BaPbVO4 (Cmcm) was studied in DFT-PBEsol, where its electronic DOS in a window of about ±0.4 eV centered on the Fermi energy equals 0.321 states/eV per atom, its spin polarisation in the vicinity of the Fermi level equals 77.36 % and its largest local magnetic moment (spin contribution) equals 0.690 μ_B.
A neutral Al interstitial in Sr2Zn3Al4Si (P-4m2) (30-atom cell) was studied in DFT-HSE06, where its electronic DOS in a window of about ±0.4 eV centered on the Fermi energy equals 0.263 states/eV per atom.
Within DFT-r2SCAN, a neutral vacancy on the silicon sublattice (V_Si) in Y6Si2PTe3 (C2/m) (36-atom cell) is found to have an electronic DOS in a window of about ±0.4 eV centered on the Fermi energy of 0.309 states/eV per atom.
Within DFT-HSE06, a lead-on-germanium substitution (Pb_Ge) (4-fold site) in Sr2Au4Ge3As (C222) (1 in 9) is found to have an electronic DOS in a window of about ±0.4 eV centered on the Fermi energy of 0.320 states/eV per atom.
Within r2SCAN+rVV10+SOC, a neutral vacancy on the gold sublattice (V_Au) (site 3 of 3) in La2Au4AgGe3 (P-4m2) (30-atom cell) is found to have an electronic DOS in a window of about ±0.4 eV centered on the Fermi energy of 0.402 states/eV per atom.
A nitrogen-on-carbon substitution (N_C) (next to 1 C) in YC2 (C2/m) (1 in 16) was studied in rVV10, where its electronic DOS in a window of about ±0.4 eV centered on the Fermi energy equals 0.149 states/eV per atom.
Within DFT-r2SCAN, Fe2Si (P-3m1) (remark: doubtful) is found to have an electronic DOS in a window of about ±0.4 eV centered on the Fermi energy of 0.418 states/eV per atom, a spin polarisation in the vicinity of the Fermi level of 34.81 % and a largest local magnetic moment (spin contribution) of 2.801 μ_B.
Neutral palladium on the antimony site (Pd_Sb) (4-fold site) in Ca2Pd4AgSb3 (P-4m2) (30-atom cell) was studied in TM, where its electronic DOS in a window of about ±0.4 eV centered on the Fermi energy equals 0.486 states/eV per atom.
Within r2SCAN+rVV10, a copper-on-tantalum substitution (Cu_Ta) (site 1 of 2) in 6R-TaS2 (R3m) (1 in 8) is found to have an electronic DOS in a window of about ±0.4 eV centered on the Fermi energy of 0.481 states/eV per atom.
BaIrPtO6 (P312) was studied in OFR2, where its electronic DOS in a window of about ±0.4 eV centered on the Fermi energy equals 0.416 states/eV per atom, its spin polarisation in the vicinity of the Fermi level equals -4.01 % and its largest local magnetic moment (spin contribution) equals 1.175 μ_B.
NiAs-type AuSn was studied in DFT-r2SCAN, where its electronic DOS in a window of about ±0.4 eV centered on the Fermi energy equals 0.306 states/eV per atom.
A rhodium-on-palladium substitution (Rh_Pd) (site 2 of 2) in TiAl3-type Pd3In (1 in 24) was studied in DFT-r2SCAN, where its electronic DOS in a window of about ±0.4 eV centered on the Fermi energy equals 0.608 states/eV per atom.
A zinc-on-nickel substitution (Zn_Ni) in Mg2Ni3As (R-3m) (1 in 12) was studied in DFT-HSE06, where its electronic DOS in a window of about ±0.4 eV centered on the Fermi energy equals 0.366 states/eV per atom.
Mn4ZnGaC2 (P-6m2) was studied in DFT-PBEsol, where its electronic DOS in a window of about ±0.4 eV centered on the Fermi energy equals 0.644 states/eV per atom, its spin polarisation in the vicinity of the Fermi level equals -12.68 % and its largest local magnetic moment (spin contribution) equals 1.870 μ_B.
A scandium-on-tantalum substitution (Sc_Ta) (site 2 of 2) in TaSi2C3 (Cm) (1 in 6) was studied in OFR2, where its electronic DOS in a window of about ±0.4 eV centered on the Fermi energy equals 0.215 states/eV per atom.
A copper-on-palladium substitution (Cu_Pd) in A15 Ti3Pd (1 in 8) was studied in DFT-HSE06, where its electronic DOS in a window of about ±0.4 eV centered on the Fermi energy equals 0.844 states/eV per atom.